1. tetragonal KCoFeS2 (I-4m2, no. 119): DFT-r2SCAN ρ 3.87 g/cm³, signed distance to the hull of all other phases (positive above) 57 meV atom⁻¹, atomisation energy per atom 4.01 eV per atom, DOS at EF 0.43 per eV per atom
2. hexagonal WRe2B3 (P-62m, no. 189): DFT-r2SCAN ρ 15.03 g/cm³, atomisation energy per atom 7.12 eV per atom, DOS at EF 0.395 per eV per atom
3. orthorhombic FeVO4 (Pnma, no. 62): r2SCAN+U ρ 3.94 g/cm³ [measured: FeVO4 (P-1): density = 3.68 g/cm³]
4. tetragonal Ca2As (I4/mmm, no. 139): DFT-PBE ρ 3.11 g/cm³, signed distance to the hull of all other phases (positive above) 43 meV atom⁻¹, atomisation energy per atom 3.21 eV per atom, DOS at EF 0.29 per eV per atom
5. C15 PrPt2: DFT-PBE ρ 14.65 g/cm³, signed distance to the hull of all other phases (positive above) -59 meV atom⁻¹, DOS at EF 0.29 per eV per atom
6. monoclinic Sr2PCl (C2/m, no. 12): DFT-r2SCAN ρ 3.37 g/cm³, signed distance to the hull of all other phases (positive above) -43 meV atom⁻¹, atomisation energy per atom 4.02 eV per atom
7. tetragonal HoVRu4Ge2 (I41/amd, no. 141), ISPIN = 1: DFT-PBE ρ 10.65 g/cm³, DOS at EF 0.14 per eV per atom
8. (HPOF2)(PF3) (P21/m): r2SCAN+rVV10 ρ 2.25 g/cm³, signed distance to the hull of all other phases (positive above) 50 meV atom⁻¹, atomisation energy per atom 4.08 eV per atom
9. NaVH4 (P4/mmm), no spin: DFT-r2SCAN ρ 2.77 g/cm³, atomisation energy per atom 2.62 eV per atom, DOS at EF 0.134 per eV per atom
10. monoclinic Fe2OBr4 (C2/m, no. 12): r2SCAN+U+rVV10 ρ 4.07 g/cm³, signed distance to the hull of all other phases (positive above) 194 meV atom⁻¹
11. Ti2Ni3Sn2 (R3m): DFT-PBE ρ 7.66 g/cm³, signed distance to the hull of all other phases (positive above) 55 meV atom⁻¹, atomisation energy per atom 4.90 eV per atom, DOS at EF 0.56 per eV per atom
12. monoclinic PbBeGeO4 (Cm, no. 8): DFT-r2SCAN ρ 6.19 g/cm³, signed distance to the hull of all other phases (positive above) 19 meV atom⁻¹, atomisation energy per atom 5.13 eV per atom
13. trigonal BaAg2C3S2 (P-3m1, no. 164): r2SCAN+rVV10 ρ 5.17 g/cm³, signed distance to the hull of all other phases (positive above) 53 meV atom⁻¹, atomisation energy per atom 5.34 eV per atom, DOS at EF 0.00 per eV per atom
14. cubic CsInBr3 (Fm-3m, no. 225): DFT-r2SCAN ρ 4.23 g/cm³, signed distance to the hull of all other phases (positive above) 22 meV atom⁻¹, atomisation energy per atom 2.84 eV per atom
15. B2 VRu (Pm-3m): DFT-r2SCAN ρ 9.38 g/cm³, atomisation energy per atom 5.80 eV per atom, DOS at EF 0.97 per eV per atom
16. hexagonal Mn3Ru3SiAs2 (P-62m, no. 189): DFT-r2SCAN ρ 8.34 g/cm³, atomisation energy per atom 4.85 eV per atom, DOS at EF 0.08 per eV per atom